Within PBEsol ΔSCF on r2SCAN+rVV10 geometries, a Ga atom (in C4H10Ga; bonded to 2 C, and to Co and Si of the surface) of reacted GaEt3 (split into C4H10Ga (on Co and Si) and C2H5 (on Si)) on adsorbate-free (111) surface of CoSi2 with Si/Co/Si as its top three atomic layers (θ = 0.91 nm⁻²) (remark: not checked against measurements; other products may be lower) is found to have a core-level Ga 2p3/2 binding-energy shift (relative to Ga bonded to 3 C in gaseous GaEt3, after adding the adsorbate-free surface's work function) of -1.61 eV.